Computed values

Task: estimate the r2SCAN result for BaLa5Ga3 in P4bm (remark: the magnetic order is undecided).
Answer: net magnetic moment μ 0.1 Bohr magnetons per atom

Q: What does r2SCAN give for GdY3RuI5 in Aem2?
A: The enthalpy of formation is -1.3 eV per atom.

Task: estimate the r2SCAN result for YMg3N3 in P63/mmc.
Answer: theoretical bandgap 2.4 eV

Task: estimate the r2SCAN+rVV10 result for Ag2Be2SnS5 in Cc.
Answer: theoretical minimum vertical gap between the valence and conduction bands 1.46 eV

Q: What does r2SCAN+rVV10 give for Te2Se2O3 in P1?
A: The cell volume per atom is 20 A^3/atom.

Task: estimate the r2SCAN result for Li2Sr2O3 in I4/mmm.
Answer: rigidity modulus 49 GPa and Young's modulus E 119 GPa

Task: estimate the r2SCAN+rVV10 result for BiIrO3 in Fd-3m.
Answer: ρ 11.26 g/cm^3, cohesion energy 4.76 eV per atom and DOS at E_F 0.459 per eV per atom

Task: estimate the r2SCAN result for the (110) surface plane of Ba2Fe3O6(O2) in I-42m (remark: may be polar).
Answer: surface energy per unit area 0.7 J m⁻²

Q: What does r2SCAN give for LuScVFe3 in Cmc21?
A: The rigidity modulus is 61 GPa and the Young's modulus E is 152 GPa.

Q: What does r2SCAN+rVV10 give for a (110)-oriented Re3HSe4 surface in Cmcm?
A: The E_vac − E_VBM is 5.3 eV.

Q: What does r2SCAN+U+rVV10 give for VO(NO3)2 in I4/mcm?
A: The enthalpy of formation is -0.9 eV per atom.

Task: estimate the r2SCAN+U result for CuNi2O3 in Ama2.
Answer: cell volume per atom 9 A^3/atom

Task: estimate the r2SCAN result for Zr5FeAu2 in R-3m.
Answer: cell volume per atom 20 A^3/atom

Task: estimate the r2SCAN result for a (221)-oriented TcMn2Os surface in P4/mmm.
Answer: surface energy per unit area 2.7 J m⁻²

Task: estimate the r2SCAN+rVV10 result for Cr2SnBi4 in P4/mmm.
Answer: ρ 9.34 g/cm^3, decomposition energy (negative if stable) 140 meV per atom, cohesion energy 2.88 eV per atom and DOS at E_F 0.40 per eV per atom

Q: What does r2SCAN+rVV10 give for FeBSe3 in Pmm2?
A: The enthalpy of formation is -0.1 eV per atom.